* I41/amd TiO2 (anatase) as a freestanding (101) slab 6 cation layers thick, 2×1 lateral cell (39 Å²), no adsorbates, 1 substitutional Ge at Ti sites, dopants in the subsurface cation layer: r2SCAN on r2SCAN+rVV10 geometries (remark: the same calculation in r2SCAN+rVV10 missed its lab check) segregation energy from the film's middle (negative if favorable) -0.031 eV per Ge
* m-Hf0.5Zr0.5O2 (111) slab in vacuum (P21/c, 6 cation layers), Hf and Zr in alternate planes, bare, doped with 1 Ge for Hf per 49 Å² cell, dopants in the outermost cation layer: PBEsol on r2SCAN+rVV10 geometries (remark: the same calculation in r2SCAN+rVV10 missed its lab check; includes a lasting rearrangement of the host) segregation energy from the film's middle (negative if favorable) -0.906 eV per Ge
* a free-standing (111) film of 6 cation layers cut from monoclinic (P21/c) ZrO2, bare, doped with 1 Ge for Zr per 49 Å² cell, dopants in the second cation layer: LDA on r2SCAN+rVV10 geometries (remark: the same calculation in r2SCAN+rVV10 missed its lab check) segregation energy from the film's middle (negative if favorable) -0.388 eV per Ge